Simulation summary

Formula, Case, Functional, Remark, d_min(Hf–O) [angstrom], Longest Hf-O bond distance [angstrom], d(Hf–N) [angstrom], Substrate–adsorbate bond distance d(Hf–N) [angstrom]
amine-functionalized monoclinic HfO2(001) bearing 3.8 bridging NH2 and 3.8 bridging OH groups per square nanometer, "surface Hf atom (bonded to 5 O and N, and to N of the adsorbate; 1.2 Å below the adsorbate-free surface's top heavy atom) beside reacted Sn(NMe2)4 (turned into C8H25N4Sn (with H from the slab, on Hf and N)), surface coverage 0.95 nm⁻²", r²SCAN+rVV10, "the surface is metastable, as it has a lower form; other products may be lower", 2.01, 2.23, 2.27, 2.80